1. terbium orthochromite (Pnma, #62): r2SCAN+U bulk over shear modulus 1.98, longitudinal sound speed 6.69 km/s, transverse sound speed 3.68 km/s, mean sound speed 4.10 km/s, Debye temperature 548 K, minimum lattice thermal conductivity 1.6 W/(m K)
2. AgCu2AlSe4 (I-42m): r2SCAN meta-GGA (remark: metallic, and in good metals electrons carry most of the heat) bulk over shear modulus 6.02, longitudinal sound speed 3.91 km/s, transverse sound speed 1.44 km/s, mean sound speed 1.64 km/s, Debye temperature 173 K, minimum lattice thermal conductivity 0.48 W/(m K)
3. LaSnS (P4/nmm): r2SCAN+rVV10 (remark: metallic, and in good metals electrons carry most of the heat) bulk over shear modulus 1.76, longitudinal sound speed 4.53 km/s, transverse sound speed 2.58 km/s, mean sound speed 2.87 km/s, Debye temperature 286 K, minimum lattice thermal conductivity 0.61 W/(m K)
4. ZrNb2B6 (P6/mmm, #191): r2SCAN meta-GGA (remark: metallic, and in good metals electrons carry most of the heat) bulk over shear modulus 1.26, longitudinal sound speed 9.28 km/s, transverse sound speed 5.76 km/s, mean sound speed 6.35 km/s, Debye temperature 891 K, minimum lattice thermal conductivity 2.6 W/(m K)
5. monoclinic BaCO3 (P21/m): r2SCAN meta-GGA bulk over shear modulus 2.39, longitudinal sound speed 4.33 km/s, transverse sound speed 2.24 km/s, mean sound speed 2.51 km/s, Debye temperature 299 K, minimum lattice thermal conductivity 0.78 W/(m K)
6. EuOs4Sb12 (Im-3): r2SCAN+rVV10 bulk over shear modulus 1.97, longitudinal sound speed 4.38 km/s, transverse sound speed 2.41 km/s, mean sound speed 2.69 km/s, Debye temperature 278 K, minimum lattice thermal conductivity 0.62 W/(m K); vs lab value: Debye temperature = 304 K (filled skutterudite, single crystal, calorimetric, fitted together with an Einstein mode)
7. MgRh3Ga2 (P4/mmm, #123): r2SCAN meta-GGA (remark: metallic, and in good metals electrons carry most of the heat) bulk over shear modulus 1.92, longitudinal sound speed 5.62 km/s, transverse sound speed 3.11 km/s, mean sound speed 3.47 km/s, Debye temperature 430 K, minimum lattice thermal conductivity 1.1 W/(m K)
8. NiCo2Te6 (P-31m): r2SCAN+rVV10 (remark: metallic, and in good metals electrons carry most of the heat) bulk over shear modulus 2.29, longitudinal sound speed 3.27 km/s, transverse sound speed 1.72 km/s, mean sound speed 1.92 km/s, Debye temperature 203 K, minimum lattice thermal conductivity 0.47 W/(m K)
9. Y4RuIr (C2/c, #15): r2SCAN meta-GGA (remark: metallic, and in good metals electrons carry most of the heat) bulk over shear modulus 2.80, longitudinal sound speed 3.71 km/s, transverse sound speed 1.82 km/s, mean sound speed 2.05 km/s, Debye temperature 208 K, minimum lattice thermal conductivity 0.48 W/(m K)
10. CaPd2Al (P6_3/mmc, #194): r2SCAN meta-GGA (remark: metallic, and in good metals electrons carry most of the heat) bulk over shear modulus 1.99, longitudinal sound speed 4.26 km/s, transverse sound speed 2.34 km/s, mean sound speed 2.61 km/s, Debye temperature 288 K, minimum lattice thermal conductivity 0.69 W/(m K)
11. antiperovskite Yb3SnO: r2SCAN meta-GGA (remark: metallic, and in good metals electrons carry most of the heat) bulk over shear modulus 1.33, longitudinal sound speed 3.73 km/s, transverse sound speed 2.28 km/s, mean sound speed 2.52 km/s, Debye temperature 270 K, minimum lattice thermal conductivity 0.60 W/(m K)
12. Fe2HfSn (Fm-3m, #225): r2SCAN meta-GGA bulk over shear modulus 1.71, longitudinal sound speed 4.63 km/s, transverse sound speed 2.65 km/s, mean sound speed 2.95 km/s, Debye temperature 351 K, minimum lattice thermal conductivity 0.88 W/(m K)